{"formula": "Ge2TeSe", "sg": "Pm", "case": "at a temperature of 300 K", "xc": "r2SCAN+rVV10", "median speed (heat carriers along the best direction) [km/s]": 1.5, "median lifetime (heat carriers along the best direction) [ps]": 5.8}
{"formula": "EuAl2S4", "sg": "Cccm", "case": "at 300 K", "xc": "r²SCAN", "median speed (heat carriers along the best direction) [km/s]": 3.0, "median lifetime (heat carriers along the best direction) [ps]": 4.6}